Simulation summary

We ran an independent-particle absorption spectrum (r²SCAN, shifted to HSE06's gap) on Na2HfF6 [P-31m] (gap: HSE06, wavelength: 589, thickness: 500) (remark: on HSE06's gap) and found that its abs. coeff. (589 nm) is 0.00 per μm, its photovoltaic efficiency limit for an absorber thickness of 500 nm is 0.0 %, its optical constant n at 589 nm is 1.43, its Δn(589 nm) is 0.004 and its ν_d is 92.0.

When KMoO3 [Pm-3m] is calculated with r²SCAN, the theoretical density is 5.06 g/cc, the ΔE vs. competing phases is -1 meV per atom, the atomization energy per atom is 5.23 eV per atom and the total DOS at the Fermi energy is 0.21 per eV per atom.

We ran Boltzmann equation in PET-MAD, on a structure that the potential relaxed and DFT didn't on NbS2I2 [C2/m] (temperature: 300) and found that its off-diagonal share of the lattice thermal conductivity at 300 K in an MLIP-based BTE calculation is 3 %, its relative contribution of four-phonon processes to the scattering of heat-carrying modes at 300 K, from the Boltzmann transport equation with a machine-learned potential is 8 % and its phonon mean free path at 50% cumulative lattice thermal conductivity at 300 K (BTE, machine-learning potential) is 35.3 nm.

We ran phonons alone in r²SCAN, at 300 K on YScSb2 [P4/mmm] and found that its electron λ_mfp (300 K, r2SCAN) is 28.5 nm.